La2CoRh2Ni (space group C2/m) by TM -> DOS within ~0.2 eV of EF 0.771 states/eV per atom
LaPbO2Br (space group I4mm), ε_biax = +2% in the (001) plane, all other strains zero by DFT (PBEsol) (remark: without LO-TO splitting) -> ω_max(Γ) 405 cm-1